Calculated properties

According to RPBE on rescaled r²SCAN geometries, the Mn-N pair (Mn on Co's site and interstitial N) in Co (Fm-3m) (108-site supercell) (remark: not checked against measurements; the functionals find different magnetic states; only an order of magnitude, with no vibrational entropy) has a common logarithm of the equilibrium pair formation constant at 100 °C (pairs over the product of unbound solutes, each normalised per host atom, at infinite dilution) of 4.0 and a common logarithm of the equilibrium pair formation constant at 400 °C (pairs over the product of unbound solutes, each normalised per host atom, at infinite dilution) of 2.6.
At the PBEsol on HSE06 geometries level, the H–Al complex (H_i–Al_Hf) in o-hafnia (No. 29) (charge +1, spin 1/2, about C1 symmetry, nucleus: Hf with 7 O at 2.05 to 2.26 Å, 2.13 Å from the atom with the most spin) (remark: a lower, rearranged state exists; the electron may be partly the host's own) shows a ∫(ρ↑ − ρ↓) dV over the atom's Voronoi cell of -0.006 electrons.